Computed values

With HISS, we obtain for interstitial-type O defect near the boundary of non-crystalline Al2O3 on non-crystalline SiO2 (0.7 Å into the amorphous SiO2 from interface 2, bonded to 1 Al + 1 Si at charge +1, bonded to 1 Al + 1 Si at charge -2, Fermi level at the VBM of amorphous Al2O3, against O2 molecules) (remark: one site in one model; the defect moves or rebonds away from this site; not checked against measurements) a formation energy (charge +1) of 0.32 eV. Calculations on the recoil ejection of GeCl from the surface of Si0.5Ge0.5(100)-(2×1), with one H on each dimer atom, then modified (H replaced by Cl: 4.9 per nm²) (kick along the outward normal to the group GeCl as a whole, which has 2 Ge-Ge and 1 Ge-Si bonds to the surface and whose Ge lies 2.06 Å below the highest atom, 1.22 nm² cell at 0 K) with r2SCAN (remark: Bader's method divides the host's own bonds unreliably) yield a Bader charge of the kicked Ge (before the kick) of 0.39 e, a mean Bader charge of the Ge bonded to it (before the kick) of -0.20 e and a mean Bader charge of the Si bonded to it (before the kick) of 0.85 e. Calculations on a cluster of 4 Mn atoms on Si(111) with each top Si atom bonded to one CH3 (most favorable adsorption geometry found, cluster unreacted with the surface) with PBEsol (remark: the same calculation in r2SCAN+rVV10 missed its lab check; includes a change of depth between the clusters; rests on an intact structure that is metastable against reacting with the surface; a cluster changed between flat and heaped in this method; its magnetic state differs between methods) yield an energy to split into adsorbed clusters of 2 and 2 atoms of -4.31 eV. Calculations on wurtzite GaN with Ca on 16.7% of the cation sites and Hf on 16.7% of the cation sites ((0001) film at 0% biaxial strain, one quasi-random Ga32Ca8Hf8N48 cell, uniform polarization reversal through the layered hexagonal structure) with LDA (remark: the same calculation in r2SCAN+rVV10 missed its lab check; real films switch at far lower fields) yield an intrinsic coercive field from the path's steepest slope (forward) of 25.4 MV/cm and an intrinsic coercive field from the path's steepest slope (backward) of 26.1 MV/cm. With PBE0-D3(BJ) on r2SCAN+rVV10 geometries, we obtain for the reaction Si-O + CH3OH → Si-OCH3 + H-O of one molecule with one Si-O bond in bridged organosilica glass (SiCOH) with 25% CH2 and 75% O bridges (simulated as Si32C16O48H32) (one representative site, d(Si–O) = 1.62 Å, ∠Si–O–Si = 133°, attacked Si bound to 3 O + 1 C, leaving O to 2 Si) (remark: not checked against measurements; the glass is a bond-switching model) an energy of the molecule beside the bond before it reacts (relative to the free gas and the empty glass) of -0.66 eV. Calculations on an O atom (bonded to 2 In and 2 Zn; 3.38 Å from the defect) at interstitial H (charge +1; as a hydroxyl; nearest metals Ga at 2.5 Å, In at 2.7 Å, Zn at 2.7 Å, Zn at 2.7 Å and Zn at 2.9 Å) in amorphous InGaZnO_x (In/Ga/Zn molar ratio 1/1/2) with LAK on r2SCAN geometries (remark: such values missed their lab check; a learned potential made the glass) yield a quadrupole coupling C_Q of ¹⁷O of 2.08 MHz. With LDA + Kubo-Greenwood on PBEsol geometries, we obtain for silicon atoms randomly occupying iron lattice sites in FeSi2 in P4/mmm (6.2 defects per 100 total sites or 19% of Fe sites, initial moments parallel, no phonons, isotropic average, spin-up and spin-down conductivities summed) (remark: spin mixing could raise it; the true value may be far higher, owing to localization; the host has few or slow carriers, so it may be off severalfold; a cell changed shape, which a film might not allow) a residual resistivity of 270 μΩ cm and a residual resistivity per defect concentration of 43 μΩ cm per % of sites. Calculations on a Ga atom (bonded to 4 O at 1.79 to 1.93 Å) in a-InGaO (In:Ga = 1:2) (pristine structure from quench run 6) with LAK on r2SCAN geometries (remark: such values missed their lab check; a learned potential made the glass) yield a quadrupole coupling C_Q of ⁷¹Ga of 24.7 MHz. Calculations on the dissociation of adsorbed CH2CHCC into adsorbed CHCHCC and H on Rh(100) with rev-vdW-DF2 yield a C-H distance in the transition state (breaking bond) of 1.62 Å, a magnitude of the transition state's imaginary frequency (rigid slab) of 780 cm-1, a net Bader charge on the adsorbate in the transition state of -0.62 e and a zero-point correction to the forward barrier of -0.13 eV. Calculations on a 5-atom Al cluster on the bare RuAl(110) surface (most favorable adsorption geometry found, cluster unreacted with the surface) with PBEsol (remark: the same calculation in r2SCAN+rVV10 missed its lab check; a larger cell may hold a lower, longer shape) yield a binding energy per atom against isolated adatoms (positive if bound) of -0.03 eV, an energy to detach one atom as an isolated adatom of 0.09 eV, an energy per atom relative to the bulk metal of -0.74 eV, a binding energy per atom against free atoms (positive if bound) of 4.55 eV and an energy to split into adsorbed clusters of 3 and 2 atoms of -0.21 eV. Calculations on the homogeneous gas-phase protolytic reaction between HfI4 and CH3SH producing Hf(CH3S)I3 and HI with transition-state theory with Eckart tunneling on r2SCAN-D4//ωB97X-D3(BJ) (remark: the same calculation in ωB97M-V missed its lab check on rates) yield a log10 of the rate constant in cm³ molecule⁻¹ s⁻¹ (100 °C, high-pressure limit) of -22.4, a log10 of the rate constant in cm³ molecule⁻¹ s⁻¹ (200 °C, high-pressure limit) of -20.6, a log10 of the rate constant in cm³ molecule⁻¹ s⁻¹ (300 °C, high-pressure limit) of -19.3 and a log10 of the rate constant in cm³ molecule⁻¹ s⁻¹ (400 °C, high-pressure limit) of -18.4. With DD-PBE0 on HSE06 geometries, we obtain for F on O's site next to interstitial F in monoclinic ZrO2 in P21/c (charge -1, spin 1/2, on the O site with 3 Zr at a mean 2.09 Å, about C1 symmetry, nucleus: Zr with 6 O at 2.03 to 2.30 Å and 1 F at 2.34 Å, 3.42 Å from the atom with the most spin) (remark: not checked against measurements) a quadrupole coupling eQVzz/h of ⁹¹Zr of -42.9 MHz.